hafnon (hafnium silicate), hafnium-site yttrium next to the oxygen vacancy (Y_Hf–V_O) by DFT (r2SCAN) => (+1/−1) thermodynamic transition level above the valence band edge 2.76 eV, (−1/−2) thermodynamic transition level above the valence band edge 5.99 eV, (−2/−3) thermodynamic transition level above the valence band edge 6.28 eV
monoclinic InSe [C2/m], P on Se's site by hybrid DFT (HSE06) => (+1/−1) thermodynamic transition level above the valence band edge 0.38 eV, (+1/−1) thermodynamic transition level below the conduction band edge 1.20 eV